Simulation summary

According to r2SCAN+rVV10, Si4O7(OH)2 (C2/c) has a net magnetic moment of 0.00 μB/atom.
According to r2SCAN+rVV10, NiBeS2 (P42/mmc) has a net magnetic moment of 0.00 μB/atom.
According to PBE, WNa4O5 (I4) has a net magnetic moment of 0.00 μB/atom.
At the r2SCAN+rVV10 level, YRbS2 (R-3m) shows a net magnetic moment of 0.00 μB/atom.
At the r2SCAN+rVV10 level, Pd2ScSb (Fm-3m) shows a net magnetic moment of 0.00 μB/atom.
According to r2SCAN+rVV10, BeRbP (P63/mmc) has a net magnetic moment of 0.00 μB/atom.
At the PBE level, Ta4CeB4 (Immm) shows a net magnetic moment of 0.00 μB/atom.
According to r2SCAN+U+rVV10, CrOF2 (C2/c) has a net magnetic moment of 0.50 μB/atom.
According to PBE, A15 Nb3Pb (Pm-3n) has a net magnetic moment of 0.00 μB/atom.
According to r2SCAN, AlGaCo4Mn2 (P4/mmm) has a net magnetic moment of 1.07 μB/atom.
According to r2SCAN+U, MnAgF3 (Pnma) has a net magnetic moment of 0.00 μB/atom.
According to r2SCAN, ZrYbO3 (R-3) has a net magnetic moment of 0.00 μB/atom.
At the r2SCAN+rVV10 level, SnHgAg2S4 (Pc) shows a net magnetic moment of 0.00 μB/atom.
At the r2SCAN+U level, MoF3 (Fd-3m) shows a net magnetic moment of 0.00 μB/atom.
At the r2SCAN level, Cs4Ni3PtO8 (Amm2) (remark: the magnetic order is undecided) shows a net magnetic moment of 0.00 μB/atom.
At the r2SCAN+rVV10 level, UO2(OH)2·H2O (Cm) shows a net magnetic moment of 0.00 μB/atom.